compound; system; functional; remark; log₁₀ of the desorption rate coefficient in s⁻¹ at 200 °C; log₁₀ of the desorption rate coefficient in s⁻¹ at 300 °C; log₁₀ of the desorption rate coefficient in s⁻¹ at 400 °C
I(ads) as an atomic adsorbate on Al-terminated RuAl(100); -; detailed balance with unit sticking on optB88-vdW//rev-vdW-DF2; the same calculation in rev-vdW-DF2 missed its lab check on binding energies; -19.3; -13.5; -9.5
SiF3I adsorbed on Ni/Si-terminated NiSi(111); -; detailed balance with unit sticking on r2SCAN+rVV10//rev-vdW-DF2; the same calculation in rev-vdW-DF2 missed its lab check on binding energies; 12.1; 12.7; 13.1
Cl(ads) as an atomic adsorbate on Si-terminated Mo₃Si(110); -; detailed balance with unit sticking on r2SCAN+rVV10//rev-vdW-DF2; the same calculation in rev-vdW-DF2 missed its lab check on binding energies; -21.1; -14.9; -10.6
Ir(CH₂CHCH₂)₃ adsorbate on the Al/Ir-terminated IrAl(110) facet; -; detailed balance with unit sticking on r2SCAN+rVV10//rev-vdW-DF2; the same calculation in rev-vdW-DF2 missed its lab check on binding energies; 8.3; 10.0; 11.1
Hdmpd adsorbed on Ru(10-15); Hdmpd: 2,4-dimethyl-1,3-pentadiene; detailed balance with unit sticking on optB88-vdW//rev-vdW-DF2; the same calculation in rev-vdW-DF2 missed its lab check on binding energies; -14.7; -8.9; -4.8
NH3 adsorbed on Rh(111); -; detailed balance with unit sticking on rev-vdW-DF2; this method missed its lab check on binding energies; 4.3; 6.2; 7.5
atomic Cl adsorbed on Si-terminated NiSi2(111); -; detailed balance with unit sticking on optB88-vdW//rev-vdW-DF2; the same calculation in rev-vdW-DF2 missed its lab check on binding energies; -23.5; -16.9; -12.4
SiI₄ surface species on a TaSi₂(10-12) slab with silicon termination; -; detailed balance with unit sticking on rev-vdW-DF2; "this method missed its lab check on binding energies; some starts fell apart, so it may be short-lived"; 8.9; 10.2; 11.1
SiF₃I adsorbed on the Si-terminated (10-11) surface of hexagonal MoSi₂; -; detailed balance with unit sticking on rev-vdW-DF2; this method missed its lab check on binding energies; 13.0; 13.5; 13.8
cyclo[C(CH2CH3)CH2CH2CH2CH] adsorbed on Ni-terminated δ-Ni2Si(100) (axes b < a < c); -; detailed balance with unit sticking on r2SCAN+rVV10//rev-vdW-DF2; the same calculation in rev-vdW-DF2 missed its lab check on binding energies; -1.4; 2.1; 4.4
Al(CH₃)₂Cl/W(110); -; detailed balance with unit sticking on RPBE//rev-vdW-DF2; "the same calculation in rev-vdW-DF2 missed its lab check on binding energies; some starts fell apart, so it may be short-lived"; 7.9; 9.6; 10.7
Al(CH₃)₂Br/Mo(321); -; detailed balance with unit sticking on rev-vdW-DF2; "this method missed its lab check on binding energies; some starts fell apart, so it may be short-lived"; -11.8; -6.5; -2.9
CH₃CH₂CH₂CH₃/C54-TiSi₂(131) (Si/Ti-terminated, axis convention a < b < c); -; detailed balance with unit sticking on rev-vdW-DF2; this method missed its lab check on binding energies; 9.2; 10.4; 11.3
HCOOH/Ir(211); -; detailed balance with unit sticking on RPBE//rev-vdW-DF2; the same calculation in rev-vdW-DF2 missed its lab check on binding energies; 12.0; 12.7; 13.2
SiCl₃OC(CH₃)(CHC(CH₃)(O)) adsorbate on the Si-terminated PtSi(011) slab (bulk lattice constants b < a < c); -; detailed balance with unit sticking on RPBE//rev-vdW-DF2; "the same calculation in rev-vdW-DF2 missed its lab check on binding energies; a lower, chelated state may have been missed"; 8.0; 9.9; 11.2
CH3N(CH3)CH2CHCH2 adsorbed on Al-terminated θ-CuAl2(001); -; detailed balance with unit sticking on r2SCAN+rVV10//rev-vdW-DF2; the same calculation in rev-vdW-DF2 missed its lab check on binding energies; -1.6; 2.0; 4.6
atomic Br adsorbed on Mo/N-terminated β-Mo2N(001); -; detailed balance with unit sticking on rev-vdW-DF2; this method missed its lab check on binding energies; -28.2; -20.9; -15.7
SiCl3F adsorbed on Si-terminated MnP-type RhSi(011) (axes b < a < c); -; detailed balance with unit sticking on r2SCAN+rVV10//rev-vdW-DF2; the same calculation in rev-vdW-DF2 missed its lab check on binding energies; 11.5; 12.2; 12.6
Al(C₂H₅)₂(CH₃) surface species on an Al₃Ti(110) slab with aluminum termination; -; detailed balance with unit sticking on rev-vdW-DF2; "this method missed its lab check on binding energies; some starts fell apart, so it may be short-lived"; 8.0; 9.9; 11.1
CpH* on Pt(111); -; detailed balance with unit sticking on r2SCAN+rVV10//rev-vdW-DF2; the same calculation in rev-vdW-DF2 missed its lab check on binding energies; -10.7; -5.6; -2.0
chd adsorbed on Cu(111); chd: 1,3-cyclohexadiene; detailed balance with unit sticking on rev-vdW-DF2; this method missed its lab check on binding energies; 9.4; 10.6; 11.4
N₂ bound to the Si-terminated (210) face of TiSi (unit cell with b < c < a); -; detailed balance with unit sticking on r2SCAN+rVV10//rev-vdW-DF2; the same calculation in rev-vdW-DF2 missed its lab check on binding energies; 8.3; 9.4; 10.2
SiH3N(CH3)2 adsorbed on Si-terminated tetragonal WSi2(112); -; detailed balance with unit sticking on r2SCAN+rVV10//rev-vdW-DF2; the same calculation in rev-vdW-DF2 missed its lab check on binding energies; 3.8; 6.2; 7.9
cyclo-CH(CH₂CH₃)CH₂CH₂CH₂CH₂ adsorbed on Ni(111); -; detailed balance with unit sticking on rev-vdW-DF2; this method missed its lab check on binding energies; 8.9; 10.3; 11.2
CH₃C(CH₂)CH₃ surface species on a Mo₅Si₃(110) slab with silicon termination; -; detailed balance with unit sticking on r2SCAN+rVV10//rev-vdW-DF2; the same calculation in rev-vdW-DF2 missed its lab check on binding energies; 2.5; 5.1; 7.0
Al(CH3CH(CH2)CH3)Cl2 adsorbed on Al-terminated Al3Ta(110); -; detailed balance with unit sticking on optB88-vdW//rev-vdW-DF2; the same calculation in rev-vdW-DF2 missed its lab check on binding energies; -4.4; -0.5; 2.2
I(ads) as an atomic adsorbate on Si-terminated CoSi₂(111); -; detailed balance with unit sticking on RPBE//rev-vdW-DF2; the same calculation in rev-vdW-DF2 missed its lab check on binding energies; -6.6; -3.1; -0.6
SiHF₃ on the silicon-terminated IrSi(011) surface, Miller index referred to axes b < a < c; -; detailed balance with unit sticking on r2SCAN+rVV10//rev-vdW-DF2; the same calculation in rev-vdW-DF2 missed its lab check on binding energies; 12.2; 12.5; 12.8
C2H4 adsorbed on Al/Rh-terminated RhAl(110); -; detailed balance with unit sticking on optB88-vdW//rev-vdW-DF2; the same calculation in rev-vdW-DF2 missed its lab check on binding energies; 5.8; 7.6; 8.8
AlH2(N(CH3)2) adsorbed on Al-terminated γ-TiAl(110); -; detailed balance with unit sticking on RPBE//rev-vdW-DF2; the same calculation in rev-vdW-DF2 missed its lab check on binding energies; 3.0; 5.6; 7.4
Al(CH3CH(CH2)CH3)2(iPr-amd) adsorbed on Al/Co-terminated CoAl(110); iPr-amd: N,N'-diisopropylacetamidinate; detailed balance with unit sticking on r2SCAN+rVV10//rev-vdW-DF2; "the same calculation in rev-vdW-DF2 missed its lab check on binding energies; the slab's lower magnetic state isn't used"; 1.8; 5.3; 7.8
cyclo[CH(CH₂CH₃)CH₂CH₂CH₂CH₂] on Ru/Si-terminated RuSi(110) in the CsCl structure type; -; detailed balance with unit sticking on r2SCAN+rVV10//rev-vdW-DF2; the same calculation in rev-vdW-DF2 missed its lab check on binding energies; 8.0; 9.6; 10.7